First-principles data

RPBE predicts that ZrTiSnSiO8 (space group I-4m2) (remark: doubtful: it includes the strain energy of another functional's geometry) has a ΔH_mix relative to Zr2SnSiO8 (I-4m2) and Ti2SnSiO8 (I-4m2) of 32.40 meV per atom.